Computed values

GaNiPdSc [F-43m] by HSE (remark: doubtful: it includes the strain energy of another functional's geometry) -> formation energy from the elements -0.80 eV per atom